Calculated properties

an Zn atom inserted into amorphous Na2Si2O5 (mean over cells' lowest sites) was studied in HSE06 on r2SCAN geometries (remark: not checked against measurements; a learned potential made the glass), where its (2+/0) charge transition level above the VBM equals 3.66 eV.
The reaction SbH3(g) → SbH2* + H* (dissociative adsorption; SbH2 goes to the Ge adatom and H to the Ge rest atom) at an adatom and the nearest rest atom (bare Ge and bare Ge) on clean germanium (111) surface with a 2×2 array of adatoms (1.66 nm² cell) was studied in transition-state theory on r2SCAN+rVV10 (remark: this method missed its lab check on barriers; a barrierless path may exist; a lower path may exist), where its log10 of the reaction rate per free site in s⁻¹ from the gas at 1 Torr and 300 °C equals 2.3, its log10 of the reaction rate per free site in s⁻¹ from the gas at 1 Torr and 400 °C equals 2.3, its log10 of the reaction rate per free site in s⁻¹ from the gas at 1 Torr and 500 °C equals 2.3, its log10 of the surface reaction rate constant in s⁻¹, starting from the adsorbed state, at 300 °C equals 9.0, its log10 of the surface reaction rate constant in s⁻¹, starting from the adsorbed state, at 400 °C equals 9.3 and its log10 of the surface reaction rate constant in s⁻¹, starting from the adsorbed state, at 500 °C equals 9.6.
Within r2SCAN+rVV10, an initially clean TiO2-ended tetragonal SrTiO3(001) slab in which 7.4 O nm⁻² have each been replaced by 2 F (1.21 nm² cell) (remark: a rebuilt layer, which a real surface needn't reach; the slab may be too thin) is found to have a vacuum-referenced VBM of the slab's upper half of -7.01 eV and a conduction band edge of the slab's upper half on the absolute (vacuum) scale of -4.11 eV.
Within r2SCAN, (100) cleavage through a layer of substitutional Te on Mo sites in Mo (Im-3m) (2.52 Te per nm² or 1 per 4 primitive cells of the plane, neutral cell, cut between atomic planes 1.58 Å apart) (remark: not checked against measurements; r2SCAN probably overstates the clean faces' magnetism) is found to have a relaxed cleavage energy (sum over both faces) of 5.34 J/m2.
Within harmonic transition-state theory on r2SCAN+rVV10//rev-vdW-DF2, the reaction Ir(cod)(Cp)* + O* → Ir(cod)* + cyclo[CH(O)CHCHCHCH]* on Ir(100) (cod: 1,5-cyclooctadiene) (remark: the same calculation in rev-vdW-DF2 missed its lab check on barriers; the path may rise further; the barrier may be too low, as DFT didn't follow the whole path; only an estimate, as no saddle converged) is found to have a log10 of the forward rate coefficient in s⁻¹ per surface site at 200 °C, for unit coverages of the reactants of 11.0, a log10 of the forward rate coefficient in s⁻¹ per surface site at 300 °C, for unit coverages of the reactants of 11.2, a log10 of the forward rate coefficient in s⁻¹ per surface site at 400 °C, for unit coverages of the reactants of 11.3 and a log10 kb (s⁻¹ per site, unit coverages) at 300 °C of -17.2.
An Ir interstitial in corundum (Al2O3) (charge -2, spin 1/2, about C1 symmetry, nucleus: Ir with 4 Al at 2.21 to 2.53 Å and 4 O at 2.28 to 2.51 Å, part of the defect and with the most spin) was studied in PBEsol on HSE06 geometries (remark: a lower, rearranged state exists), where its N↑ − N↓ in the atom's Voronoi cell equals 0.593 electrons.
Within r2SCAN+rVV10, a neutral Al atom on Si's site in H/Si(001)-(2×1) surface (2.36 nm² cell) (remark: its k-points omit Γ, so the gap may be too wide) is found to have an E_HOMO (vs. vacuum), Al in the first atomic layer of -5.23 eV and a lowest unoccupied state of the slab with Al in the first atomic layer, relative to E_vac of -5.11 eV.
The etch step CF3I(g) → CF3 (on 1 O) + I (on 2 Ga), with the surface's Ga-O formed, and Ga-O and Ga-O parted (CF3I breaking its C-I bond) on unpassivated β-Ga2O3 (010) surface (1.37 nm² cell) was studied in transition-state theory on RPBE//r2SCAN+rVV10 (remark: not checked against measurements; the surface is metastable, as it has a lower form), where its log10 of the reaction rate per free site in s⁻¹ from the gas phase at 1 Torr and 250 °C equals -14.5, its log10 of the reaction rate per free site in s⁻¹ from the gas phase at 1 Torr and 600 °C equals -8.0, its log10 k (k in s⁻¹, reaction from the adsorbed state, 25 °C) equals -16.4 and its log10 k (k in s⁻¹, reaction from the adsorbed state, 250 °C) equals -4.0.